Computed values

gaseous In(OMe)2⁻ (singlet, anion of: dimethoxoindium) was studied in ωB97X-D3(BJ), where its shortest centre–ligand In–O bond distance equals 2.104 Å, its longest center-to-ligand In–O distance equals 2.137 Å and its θ(O–In–O) equals 94 degrees. gaseous In(OH)2⁻ (singlet, anion of: dihydroxoindium) was studied in ωB97X-D3(BJ), where its shortest centre–ligand In–O bond distance equals 2.099 Å, its longest center-to-ligand In–O distance equals 2.131 Å and its θ(O–In–O) equals 90 degrees. gaseous In(mmp)3 (mmp: 1-methoxy-2-methyl-2-propoxo) was studied in PBE0-D3(BJ), where its shortest centre–ligand In–O bond length equals 2.019 Å, its maximum centre–ligand In–O bond distance equals 2.504 Å, its central In atomic charge from intrinsic atomic orbitals equals 1.23 e and its q_Bader(In), central atom equals 1.96 e. Within PBE0-D3(BJ), gaseous In(dmap)3 (dmap: 1-dimethylamino-2-propoxo) is found to have a shortest centre–ligand In–O bond length of 2.045 Å, a maximum centre–ligand In–O bond distance of 2.076 Å, a shortest centre–ligand In–N bond length of 2.439 Å, a maximum centre–ligand In–N bond distance of 2.583 Å, a central In atomic charge from intrinsic atomic orbitals of 1.15 e and a q_Bader(In), central atom of 1.88 e.